1. Ir3Pb4 (R-3m): MACE-MPA-0 (machine-learned potential) incompressibility 113 GPa
2. AgCuBi2O4 (P-6m2): MACE-MPA-0 (machine-learned potential) incompressibility 80 GPa
3. ordered Ba0.5Ca0.5Mn2Sb2 (Pm): PET-OMat-S (machine-learned potential) (remark: doubtful: it relaxed to a cell whose proportions differ from the given one's by over 8%) incompressibility 40 GPa
4. NiTa3 (Pm-3n): PBEsol incompressibility 218 GPa